Crystal  Case  Method  Remark  Energy relative to AbA BcB stacking [meV per unit cell]  Interlayer spacing between the facing atomic planes [Å]  Electrostatic potential step (vacuum above minus below) [mV]
parallel bilayer of MoSe2 with its upper layer shifted 5/12 of the cell's long diagonal from AbA AbA stacking  at +2% biaxial strain, sites lettered from the bottom, anions in capitals, AbA BcB is at 1/3  r2SCAN+rVV10  not checked against measurements  9.47  3.284  -35.1